Computed values

ωB97M-V//r2SCAN+rVV10 predicts that the BCl<sub>3</sub> + bare siloxane-terminated α-quartz SiO<sub>2</sub>(0001) system (coverage 0.70 per nm², intact) (remark: not checked against measurements) has an adsorption energy (negative if bound) of -0.37 eV.
HSE06 on r2SCAN geometries gives an O atom (bonded to 1 In and 2 Ga; 3.12 Å from the defect) at interstitial H (charge -1; as H on metal; nearest metals In at 1.9 Å, In at 2.0 Å, Zn at 2.8 Å, In at 2.9 Å and Ga at 3.2 Å) in amorphous multicomponent oxide with In, Ga and Zn cations in a mole ratio of 1:4:1 (remark: such values missed their lab check; a learned potential made the glass; usually not the lowest form at this charge) a quadrupole coupling C_Q of ¹⁷O of 4.56 MHz.
ωB97M-V//ωB97X-D3(BJ) gives gaseous WCl4 (remark: the singlet is spin-contaminated, so the true gap may be twice this; strong spin-orbit coupling is left out) an energy of the singlet relative to the triplet of 31.2 kJ/mol.
HSE06 on r2SCAN geometries gives an O atom (bonded to 3 In at 2.07 to 2.18 Å) in amorphous In-Ga-O with In:Ga = 3:1 (defect-free, quenched sample 2) (remark: such values missed their lab check; a learned potential made the glass) a quadrupole coupling C_Q of ¹⁷O of 2.91 MHz.
r2SCAN+rVV10 gives one He atom in organosilicate glass (SiCOH) with one methyl group to three Si (modelled as Si30C10O55H30) (at one cell's lowest site, centred 2.74 Å from the nearest atom of the undisturbed glass, closest contact He to H 2.76 Å) (remark: not checked against measurements; the glass is a bond-switching model) a solution energy (from the free gas, negative if bound) of -0.03 eV and a zero-point correction to the solution energy of 0.01 eV.
DFT-PBEsol predicts that a Cd dopant on an Al site in L12 scandium trialuminide [Pm-3m] (remark: not checked against measurements) has a relaxation volume of 5.0 Å³, a slope of the formation energy with tensile biaxial strain in the (001) plane (minimum over orientations) of -55 meV/%, a slope of the formation energy with tensile biaxial strain in the (001) plane (maximum over orientations) of -40 meV/%, a slope of the formation energy with tensile strain under uniaxial stress along [100] (minimum over orientations) of -23 meV/% and a slope of the formation energy with tensile strain under uniaxial stress along [100] (maximum over orientations) of -10 meV/%.
rev-vdW-DF2 predicts that CCHCHCHCCHCHC(a) → CHCHCHC(a) + CCHCHC(a) on the rhodium (111) surface (remark: this method missed its lab check) has an activation barrier from the adsorbed reactant of 1.37 eV.
HISS predicts that a-InGaZnO<sub>4</sub>:H_i (168-atom sample no. 8, Fermi level at the conduction band minimum, against ½H2) (remark: a learned potential made the glass; the activation energy is too high, to judge by measurements; corrected for the glass's own relaxation) has a lowest formation energy plus long-range migration barrier (charge +1) of 0.82 eV.
DFT-r2SCAN gives an O atom (bonded to 1 In, 2 Ga and 1 Zn; 3.58 Å from the defect) at interstitial H (charge +1; as a hydroxyl; nearest metals Zn at 2.3 Å, Zn at 2.4 Å, Zn at 2.8 Å, In at 2.9 Å and Zn at 2.9 Å) in amorphous multicomponent oxide with In, Ga and Zn cations in a mole ratio of 4:2:3 (remark: such values missed their lab check; a learned potential made the glass; the sign means little, as η is near 1) a quadrupole coupling C_Q of ¹⁷O of -2.32 MHz and a field-gradient asymmetry η of 0.94.
ωB97M-V//ωB97X-D3(BJ) predicts that gaseous ZrCl3(SMe) (name: trichloro(methanethiolato)zirconium) has a change in the cation's energy on relaxing from the neutral's geometry of -0.57 eV and a change in the anion's energy on relaxing from the neutral's geometry of -0.52 eV.
ωB97M-V/SMD//B3LYP-D4 predicts that the first intermediate in the aqueous cleavage of the Si-O bond of Si(OH)3-OSi(OH)3 (a cluster model of SiO2) by acid hydrolysis with H3O⁺ (4 further explicit waters, etchant at 1 mol/L, associative path; at this point: adduct) has a Si-O Wiberg bond order (bond to the leaving group) of 0.69, an intrinsic atomic orbital charge on the central Si of 1.90 e and an intrinsic atomic orbital charge on the leaving O of -1.02 e.
r2SCAN+rVV10 predicts that the VN(110)/w-AlN(0001)/VN(110) heterostructure under short-circuit boundary conditions (8 cation planes thick, rock-salt VN strained to fit the film, abrupt single-domain model) (remark: not checked against measurements) has a mean out-of-plane polar cation-anion offset in the bulk of 0.59 Å.
HSE06 ΔSCF gives an O atom (bonded to 1 H at 0.98 Å and 2 Al at 1.77 to 1.92 Å; bonded to the added H; 2.6 Å into the amorphous Al2O3 from the interface) at interstitial H (charge +1; 1.6 Å into the amorphous Al2O3 from the interface) in a stack of amorphous ZrO2 on amorphous Al2O3 (remark: atoms' shifts narrowly missed their lab check; one small model of the interface) a core-level O 1s binding-energy shift (relative to the same atom without the defect) of 2.40 eV.
PBEsol ΔSCF on r2SCAN+rVV10 geometries gives an O atom (bonded to O, and to Ti of the surface; one of 2 alike) of intact adsorbed O2 on bare TiN(100) surface (coverage 0.86 per nm²) (remark: its lab check passed, but had no case like this) a core-level O 1s binding energy (from the Fermi level, calibrated to one measured line) of 531.22 eV.
scalar-relativistic Hartree-Fock gives the cadmium–iridium neutral-atom pair in isolation (lowest electronic state found, relative to the separate atoms) (remark: not checked against measurements) an interaction energy (0.9 Å apart) of 453.4 eV and an interaction energy (1 Å apart) of 285.2 eV.
DFT-HSE06 predicts that N vacancy close to the Si(001)/Si<sub>4</sub>O<sub>5</sub>N<sub>2</sub> interface (1.7 Å into the amorphous Si4O5N2 from interface 1, at a site bonded to 3 Si) (remark: one site in one model; this method missed its lab check) has an isotropic Si-29 hyperfine coupling of the atom with the most spin (charge state 0) of -790.9 MHz.
r2SCAN+rVV10 gives the reaction HfCl4 → HfCl3* + Cl* (dissociative adsorption) on unpassivated Ir(111) surface (1.02 nm² cell) (remark: the saddle may be that of another motion) a Hf-Cl distance at the transition state (a bond that the reaction breaks) of 3.55 Å and a lower bound on the transition state's imaginary frequency of 45 cm-1.
B3LYP-D4/C-PCM predicts that the second transition state in the aqueous cleavage of the B-O bond of B(OH)2-OSi(OH)3 (a cluster model of borosilicate glass) by OH⁻ (3 further explicit waters, etchant at 1 mol/L, associative path; at this point: B-O breaks) has a B-O distance (bond to the leaving group) of 2.107 Å and a magnitude of the imaginary frequency of 202 cm-1.
r2SCAN+rVV10 gives an isolated slab of 8 cation layers cleaved from bulk α-Al<sub>2</sub>O<sub>3</sub> (corundum, R-3c) along the (0001) plane (indexed on a 4.8 × 4.8 × 13.0 Å cell, bare) (remark: not checked against measurements) a mean bond length of O bound to 3 cations (at the surface) of 1.79 Å and a mean Bader charge of O bound to 3 cations (at the surface) of -1.65 e.
r2SCAN+rVV10 gives Ni_4 cluster on monolayer MoSe<sub>2</sub> (lowest heaped or upright form) a shortest Ni-Ni distance within the cluster of 2.33 Å, a shortest distance to a surface Se atom of 2.22 Å, a net Bader charge on the cluster of 0.58 e, a net Hirshfeld spin moment on the cluster of 0.5 μB and an adhesion energy against the free cluster frozen in this shape (positive if bound) of 5.72 eV.
DFT-r2SCAN gives a vacancy of N in wurtzite GaN [P63mc] (net spin 1 μB at charge +2 and 0 μB at charge +1) (remark: one charge is never the lowest (negative U); one charge would lose its carrier to a band; this method missed its lab check) a transition level above valence band (+2/+1) of -0.13 eV and a transition level below conduction band (+2/+1) of 2.49 eV.
r2SCAN+rVV10 gives the reaction Si-O + H2O → Si-OH + H-O of one molecule with one Si-O bond in amorphous SiOₓ with x = 1.75 (modelled as Si40O70) (at one 1.62 Å bond picked as typical, with the attacked Si bonded to 4 O, and the leaving O to 2 Si at an angle of 125° to the bond, with the molecule beside it, before it reacts) (remark: the glass is a bond-switching model) a distance from the attacked Si to the leaving O of 1.62 Å, a distance from the attacked Si to the molecule's O of 3.87 Å, a distance from the molecule's O to the transferred H of 0.97 Å and a distance from the leaving O to the transferred H of 3.58 Å.
DD-PBE0 on r2SCAN geometries predicts that an interstitial Ge solute atom in hydrogenated amorphous silicon carbonitride SiCN:H (39% H) (mean over cells' lowest sites) (remark: not checked against measurements; the glass is a bond-switching model) has a transition level above valence band (+2/0) of 1.83 eV.
ωB97M-V//ωB97X-D3(BJ) gives the fragmentation pathway [VOBr<sub>2</sub>]⁺ → VOBr + [Br]⁺ (gas phase) (remark: not checked against measurements; unsure, as CCSD(T) disagrees) a dissociation energy at 0 K of 4.97 eV.